Calculated properties

Compound  Space group  Case  Method  Remark  γ_surf [J/m^2]
Ti3In(110) slab  Fm-3m  4.6 Å film  AM05  doubtful: it includes the strain energy of another functional's geometry  1.63
TaW4Mo5  P4/mmm  (101) surface, 12.4 Å film  SG4  doubtful: it includes the strain energy of another functional's geometry  3.93
Y2Pt2Bi(100) slab  P4/mbm  7.9 Å film  PET-OMAD-S (machine-learned potential)  -  1.21
ordered Cs0.2Rb0.8Br(110) slab  I4/mmm  13.9 Å film  HSE06  -  0.09
Ta2RuNiSn2(110) slab  I-42d  8.6 Å film  MACE-MPA-0 (machine-learned potential)  -  1.65
Ca2Pd2In3(001) slab  C2/m  13.6 Å film  r2SCAN  -  1.08
ScBi2S4Cl(010) slab  C2/m  5.9 Å film  vdW-DF-cx  doubtful: it includes the strain energy of another functional's geometry  0.97
Sc3In2Se6(010) slab  C2/m  11.5 Å film  HSE06  doubtful: it includes the strain energy of another functional's geometry  0.67
CuIn(10-10) slab  P6/mmm  6.1 Å film  PBEsol  -  1.04
Mg2ScSn3  Cmmm  (100) surface, 4.5 Å film  LDA  doubtful: it includes the strain energy of another functional's geometry  0.87
YScAs(101) slab  P4/nmm  10.8 Å film  r2SCAN  -  1.64
Ti3Zr2C2N3(100) slab  C2/m  17.9 Å film  vdW-DF-cx  doubtful: it includes the strain energy of another functional's geometry  4.08
CaC4O4 (calcium squarate)  I4_1/amd  (110) facet, 4.9 Å film  PET-OMat-S (machine-learned potential)  -  0.33
Hf3ZrC2N2(010) slab  C2/m  6.5 Å film  r2SCAN  -  3.34
Ti4FeRh(101) slab  P4/mmm  8.6 Å film  r2SCAN  -  2.45
CaWF6  Fm-3m  (001) surface, 12.6 Å film  TM  doubtful: it includes the strain energy of another functional's geometry  0.32
Au8In(100) slab  C2/m  8.6 Å film  HSE12s  doubtful: it includes the strain energy of another functional's geometry  0.95
MgV4AlC2(11-20) slab  P-6m2  7.3 Å film  PET-OMat-S (machine-learned potential)  -  2.52
Ni3Ge  I4/mmm  (100) surface, 9.0 Å film  HSE06  doubtful: it includes the strain energy of another functional's geometry  1.95
PtPdZn4(100) slab  C2/m  12.2 Å film  HSE06  doubtful: it includes the strain energy of another functional's geometry  0.91
Ag3ZnAl6(10-10) slab  P-3m1  5.1 Å film  HSE06  doubtful: it includes the strain energy of another functional's geometry  0.74
Ti3NbFe2(110) slab  P4/mmm  10.4 Å film  r2SCAN  -  2.43
Co2Pt2Cu  Imm2  (110) surface, 6.4 Å film  PET-OMat-S (machine-learned potential)  -  1.66
GaAlBAs3(010) slab  Cm  7.5 Å film  PET-OMAD-S (machine-learned potential)  -  0.69